{"formula": "HgCd2S2Se", "sg": "Imm2", "xc": "PET-OMAD-S (machine-learned potential)", "volume [Å³/atom]": 26.0}
{"formula": "Sn3Si5GeC3", "sg": "Cm", "xc": "HSE03", "volume [Å³/atom]": 18.2}
{"formula": "Na2LiSb", "sg": "P63/mmc", "xc": "B1WC", "volume [Å³/atom]": 25.5}
{"formula": "InAl3P3As", "sg": "Pmm2", "xc": "GFN1-xTB (tight binding)", "volume [Å³/atom]": 22.6}
{"formula": "GeSi3", "sg": "Cmcm", "xc": "Tersoff (force field)", "volume [Å³/atom]": 20.6}
{"formula": "LuPd2Au", "sg": "C2/m", "xc": "HSE12s", "volume [Å³/atom]": 17.4}
{"formula": "B4P2AsSb", "sg": "Pmm2", "xc": "PBEsol", "volume [Å³/atom]": 13.5}
{"formula": "H2HgF4", "sg": "C2/m", "xc": "rVV10", "volume [Å³/atom]": 11.9}